Relaxed structures from a DFT study of amorphous W54B36N10; melt-quenched

They can include metastable forms, forms that only their symmetry keeps from distorting, and reference structures, such as a clean host or a free molecule. Many lattices were held, and may come from another functional. Learned potentials proposed many of the starting structures, and made any amorphous part.

A cell of the glass (50 B, 14 N and 76 W atoms), relaxed in PBEsol with its volume free:
140
Lattice="11.6926 0 0 0 11.6926 0 0 0 11.6926" pbc="T T T"
B 11.686 11.181 0.057
W 3.935 0.116 0.165
N 5.49 1.472 0.324
B 0.717 5.899 0.256
W 4.567 8.91 0.33
W 9.504 11.388 0.431
W 1.882 2.146 0.554
W 8.905 2.525 0.65
B 9.583 7.432 0.563
B 11.407 2.578 0.818
W 9.879 5.2 0.821
W 5.128 4.57 0.932
B 3.138 3.885 1.002
W 2.571 6.933 0.98
W 1.798 9.98 0.992
B 6.769 3.019 1.382
B 11.17 10.164 1.418
B 7.815 10.615 1.504
B 7.88 0.69 1.689
B 7.509 7.407 1.685
W 1.175 4.447 1.87
W 0.048 0.614 2.015
B 3.894 10.239 2.112
W 5.197 6.986 2.248
W 11.431 7.068 2.195
W 9.286 9.092 2.238
W 5.637 0.965 2.33
B 9.534 1.056 2.3
W 7.486 5.024 2.318
B 3.294 5.188 2.41
B 9.058 6.738 2.356
B 3.357 8.464 2.437
W 6.111 9.772 2.369
B 1.525 8.362 2.475
N 11.05 5.064 2.553
W 2.694 0.475 2.659
W 10.498 3.089 2.787
B 5.885 3.385 2.841
W 3.643 2.901 2.858
W 7.867 2.312 3.235
W 11.588 9.606 3.617
B 4.585 10.97 3.636
W 8.044 11.311 3.697
W 2.151 6.699 3.756
B 9.812 7.459 3.778
N 5.816 8.31 3.807
N 9.797 10.464 3.841
B 2.359 4.446 3.904
W 1.206 2.387 4.022
W 7.476 7.071 3.975
W 2.537 9.786 3.986
W 4.815 5.128 4.085
B 0.967 11.682 4.07
B 4.245 0.933 4.202
W 9.878 5.233 4.247
W 10.389 0.938 4.448
B 9.268 3.058 4.801
W 4.196 7.814 4.948
W 5.524 2.511 4.968
B 10.982 3.255 5.006
W 7.389 4.451 5.056
W 9.269 9.02 5.235
W 11.492 7.34 5.254
W 6.522 9.557 5.301
B 0.833 10.612 5.447
N 7.111 11.512 5.449
W 0.794 4.843 5.571
B 4.078 10.065 5.555
B 3.243 5.87 5.707
W 3.338 3.617 5.814
W 2.513 0.244 5.882
W 7.842 1.713 5.911
N 1.996 2.174 5.859
N 7.641 7.869 5.861
B 11.369 9.545 6.002
B 1.817 6.862 6.125
W 5.275 0.149 6.339
W 9.035 6.46 6.505
N 10.412 0.646 6.611
W 0.218 2.118 6.799
N 7.136 5.203 6.818
W 1.89 9.078 6.847
W 8.711 11.043 6.761
W 9.768 3.801 6.875
W 5.236 5.944 6.911
B 4.584 2.186 6.97
B 3.249 7.231 7.092
W 4.842 8.769 7.399
B 3.599 10.598 7.371
B 6.662 10.328 7.626
W 6.601 3.263 7.743
B 0.507 4.081 7.744
W 11.628 6.225 7.717
W 7.842 8.435 7.812
W 11.557 11.185 7.798
W 2.685 5.205 7.884
W 10.537 8.691 7.867
B 1.568 0.926 8.087
B 2.059 10.96 8.118
W 9.349 1.499 8.253
N 0.74 8.033 8.259
B 9.739 5.337 8.379
B 5.095 10.803 8.357
B 4.492 3.037 8.469
W 3.786 0.878 8.724
W 7.56 5.564 8.718
B 6.021 7.276 8.736
W 6.761 0.6 8.777
B 11.002 2.96 8.786
N 3.496 3.836 9.231
B 0.948 4.975 9.228
N 5.502 2.171 9.276
N 10.852 10.01 9.312
W 1.67 2.741 9.361
W 3.891 7.306 9.481
W 8.947 10.655 9.549
W 3.319 9.881 9.617
W 6.245 9.445 9.704
W 5.104 5.096 9.761
W 9.05 3.736 9.888
B 7.473 7.512 9.864
W 9.616 6.76 9.958
W 1.041 7.195 10.051
B 5.065 11.238 10.057
W 1.493 0.023 10.203
B 8.467 1.221 10.408
W 10.91 1.37 10.533
N 2.906 1.452 10.605
B 1.283 9.427 10.608
W 2.568 4.904 10.821
B 5.924 7.524 10.753
W 6.532 2.948 10.853
W 11.524 3.992 10.87
B 2.585 8.442 11.094
W 10.828 9.126 11.152
W 7.331 5.899 11.481
W 6.777 11.636 11.491
B 4.793 6.543 11.601
B 11.136 6.934 11.577
W 7.821 8.88 11.686

A cell of the glass (50 B, 14 N and 76 W atoms), relaxed in PBEsol with its volume free:
140
Lattice="11.7224 0 0 0 11.7224 0 0 0 11.7224" pbc="T T T"
W 11.657 10.284 0.064
W 2.895 10.624 0.064
W 2.136 3.471 0.172
W 0.972 1.023 0.463
B 10.383 0.743 0.918
W 8.158 1.605 0.946
B 9.1 3.905 0.928
W 2.705 6.035 0.852
N 1.414 9.22 0.932
W 0.024 5.116 0.996
W 5.977 11.237 0.967
W 3.908 1.106 1.221
W 9.119 6.2 1.169
W 7.61 8.521 1.222
N 0.445 3.054 1.302
N 4.383 9.852 1.344
W 6.864 4.442 1.515
W 9.32 10.606 1.85
W 5.363 6.669 1.923
W 2.955 8.553 1.991
N 7.679 0.026 2.127
B 2.147 11.651 2.135
W 10.38 2.635 2.594
B 8.93 4.285 2.635
B 7.449 6.607 2.565
W 11.578 11.718 2.679
W 1.923 2.097 2.787
W 3.8 4.396 2.768
B 8.044 2.837 2.87
N 3.924 2.262 2.954
B 3.586 6.664 3.167
B 6.738 8.022 3.243
W 4.322 10.704 3.225
B 10.669 9.616 3.253
W 7 10.217 3.33
W 10.714 5.422 3.407
W 1.585 5.89 3.373
W 5.878 2.548 3.452
B 8.543 5.692 3.505
B 5.912 4.781 3.558
W 9.083 7.962 3.591
N 0.129 1.791 3.724
N 2.096 3.923 3.862
W 8.173 0.852 4.041
B 2.757 9.293 4.065
B 5.89 0.343 4.169
B 2.615 7.616 4.332
W 4.869 8.252 4.347
B 4.769 5.784 4.382
W 0.365 8.376 4.419
W 1.849 11.194 4.363
B 11.44 10.57 4.496
N 0.137 6.338 4.804
W 8.723 3.67 4.898
W 6.963 6.446 4.921
W 0.494 3.381 5.008
B 7.313 8.731 4.99
W 10.701 0.948 5.142
W 3.925 1.03 5.069
N 4.898 2.784 5.204
B 9.121 6.138 5.172
W 9.434 10.08 5.317
B 10.088 7.557 5.494
W 3.197 4.399 5.561
W 6.128 10.601 5.822
W 5.99 4.231 5.926
W 6.488 1.555 6.085
B 8.764 1.487 6.239
W 1.611 6.432 6.167
W 10.82 5.238 6.303
B 6.274 8.232 6.323
W 2.791 9.028 6.266
B 11.164 8.417 6.41
B 2.624 11.333 6.431
B 8.136 11.567 6.389
W 0.457 10.36 6.547
W 4.62 6.578 6.596
B 2.908 2.653 6.81
B 4.159 10.733 6.782
W 1.153 1.223 6.872
B 8.022 2.855 7.009
W 10.337 2.721 7.207
W 8.299 4.992 7.403
B 10.279 9.486 7.45
W 1.164 4.028 7.63
W 8.001 9.447 7.57
W 4.189 1.049 7.761
B 2.845 5.642 7.813
B 2.817 7.342 7.759
W 10.149 0.023 7.896
B 5.97 5.116 7.862
W 9.853 7.216 7.853
W 5.016 9.105 8.112
W 6.874 7.072 8.239
B 0.134 6.086 8.251
W 0.722 8.294 8.322
B 2.385 2.278 8.403
W 3.958 3.977 8.407
W 7.468 0.362 8.497
B 0.592 11.533 8.543
W 6.397 2.955 8.618
W 2.662 10.742 8.628
B 8.619 3.137 8.717
N 6.444 10.403 8.661
B 2.89 8.556 8.856
W 10.446 4.542 9.201
W 0.323 1.93 9.426
B 9.739 1.989 9.354
B 8.651 6.028 9.45
W 4.194 6.732 9.492
N 5.049 1.608 9.551
B 5.916 5.062 9.55
B 8.527 7.76 9.598
B 2.08 3.402 9.673
W 10.098 9.38 9.683
W 1.73 5.531 9.916
B 11.312 11.378 9.861
B 3.795 9.394 10.036
B 7.992 1.917 10.13
W 5.191 11.324 10.065
B 1.278 11.604 10.238
W 3.067 1.449 10.297
N 0.134 8.67 10.259
W 7.436 9.635 10.334
W 10.856 6.814 10.539
W 9.391 0.157 10.677
W 7.911 4.178 10.722
B 7.22 0.275 10.879
W 1.99 8.228 10.904
W 6.878 6.682 10.961
B 8.984 7.943 11.309
W 5.965 2.126 11.358
B 9.988 4.831 11.368
W 4.841 4.609 11.468
W 10.64 2.731 11.555
N 0.924 6.549 11.589
B 4.66 6.755 11.623
W 5.173 8.804 11.567
N 4.028 2.739 11.717
B 9.298 9.641 11.716

A cell of the glass (50 B, 14 N and 76 W atoms), relaxed in PBEsol with its volume free:
140
Lattice="11.7037 0 0 0 11.7037 0 0 0 11.7037" pbc="T T T"
B 5.843 11.185 0.03
W 7.726 0.962 0.117
B 11.631 1.63 0.122
N 8.242 6.164 0.149
B 2.478 5.938 0.242
W 9.666 7.773 0.22
W 10.331 11.534 0.266
W 4.8 1.393 0.52
B 11.017 4.802 0.582
W 0.322 9.253 0.577
W 5.489 9.013 0.786
W 9.899 2.897 1.083
N 8.441 10.982 1.114
W 0.943 3.374 1.204
W 0.617 6.449 1.435
W 2.921 8.003 1.364
B 3.18 11.612 1.405
W 6.935 6.992 1.52
B 4.929 3.475 1.574
B 4.992 11.189 1.613
W 7.236 3.2 1.728
B 5.726 5.053 1.651
B 2.208 10.18 1.807
W 0.767 0.238 1.938
W 9.185 5.535 1.92
N 7.196 1.142 2.09
B 10.421 8.767 2.053
B 3.944 9.952 2.081
W 3.247 5.213 2.201
B 10.78 10.492 2.297
B 11.103 4.591 2.367
B 8.939 7.88 2.374
W 9.212 0.504 2.576
W 3.089 2.515 2.575
W 6.941 10.873 2.85
N 1.158 1.926 2.864
B 7.111 5.174 2.877
B 7.276 8.743 2.859
N 9.053 2.507 2.958
W 5.441 1.394 3.096
W 0.691 9.192 3.215
B 2.985 9.303 3.342
B 5.845 6.26 3.43
W 11.039 2.509 3.614
W 10.756 6.984 3.62
W 5.047 8.307 3.67
W 1.084 4.744 3.76
W 9.337 9.544 3.817
N 3.534 0.899 3.923
W 5.279 4.115 3.854
B 10.389 4.807 4.002
B 4.256 6.16 3.974
W 2.277 7.116 3.987
W 7.829 6.988 4.222
W 8.307 3.97 4.303
B 6.583 2.321 4.747
W 4.513 10.988 4.711
B 8.285 11.414 4.671
B 6.616 0.443 4.834
W 1.735 1.354 4.849
B 1.042 10.711 4.781
W 10.772 11.594 4.765
N 0.792 3.12 5.036
W 6.928 9.505 5.216
N 1.817 5.666 5.319
W 4.204 2.235 5.407
N 10.203 1.674 5.492
W 2.546 9.261 5.536
B 9.052 8.265 5.627
W 11.343 8.831 5.674
W 5.459 6.282 5.896
W 10.684 3.584 6.044
B 7.643 5.6 5.986
W 9.88 6.092 6.045
W 8.244 1.567 6.093
B 4.287 4.329 6.214
W 6.445 3.727 6.467
W 1.967 3.914 6.513
B 8.591 4.205 6.528
W 9.073 10.324 6.663
W 2.17 6.854 6.859
W 4.915 8.951 6.852
B 3.556 10.794 6.882
W 1.285 11.27 6.86
W 5.543 0.111 6.987
B 2.719 1.723 6.996
N 3.695 5.452 7.014
B 11.686 5.23 7.132
B 9.892 8.11 7.177
B 1.035 8.801 7.224
W 7.56 7.589 7.25
W 10.626 0.959 7.422
B 1.138 1.649 7.63
N 5.525 7.252 7.748
B 7.636 0.146 7.814
B 6.844 1.855 7.978
W 4.637 2.728 8.057
B 1.23 5.107 8.333
W 11.595 7.087 8.304
B 8.632 1.517 8.355
W 11.224 9.899 8.405
W 11.575 3.336 8.463
W 6.919 9.861 8.537
W 2.573 9.458 8.552
W 8.01 3.78 8.727
W 3.193 0.411 8.782
W 5.988 5.534 8.756
N 2.995 7.47 8.777
B 4.681 10.398 8.805
B 8.136 6.126 8.881
W 2.289 2.912 9.184
N 9.918 3.939 9.229
W 3.299 5.521 9.201
W 9.192 8.334 9.242
W 9.113 11.277 9.417
W 0.417 0.583 9.617
W 4.754 8.161 9.603
W 5.823 0.569 9.72
B 7.589 1.953 9.811
B 4.128 2.008 10.205
W 9.886 2.069 10.177
B 11.391 8.509 10.214
B 1.028 9.904 10.181
N 4.816 4.85 10.353
B 5.625 10.066 10.42
W 7.21 7.356 10.544
W 0.913 5.028 10.609
W 1.956 7.637 10.58
B 0.574 2.741 10.667
W 9.561 5.261 10.653
B 10.148 9.694 10.749
W 6.031 3.327 10.832
B 11.374 6.852 10.772
W 3.162 10.262 11.153
B 8.207 3.236 11.307
W 7.823 9.909 11.263
B 0.916 11.177 11.44
W 2.286 1.273 11.479
W 3.366 3.823 11.534
W 4.687 6.406 11.677
